Simulation summary

When the reaction B-N-H* + AlMe3 → B-N-AlMe2* + CH4 (next cycle's ligand exchange; following N-H* + BCl3 → N-BCl2* + HCl and then N-BCl2* + NH3 → N-BCl(NH2)* + HCl and then N-BCl(NH2)* + NH3 → N-B(NH2)2* + HCl; the grafted B is bonded to one NH of the surface) on β-Si3N4(0001) (NH2: 6.0/nm², NH: 6.0/nm²) (1.50 nm² cell) is calculated with r2SCAN+rVV10, the equilibrium length of the product's newly created Al-N bond is 1.84 Å.
When the reaction O-AlEt2* + N2H4 → O-AlEt(NHNH2)* + C2H6 (co-reactant's ligand exchange; following O-H* + AlEt3 → O-AlEt2* + C2H6; the grafted Al is bonded to one O and one OH of the surface) on α-cristobalite SiO2(101) with a single-silanol density of 4.9 nm⁻² (1.63 nm² cell) is calculated with r2SCAN+rVV10, the equilibrium length of the product's newly created Al-N bond is 1.81 Å and the equilibrium length of the product's newly created H-O bond is 0.98 Å.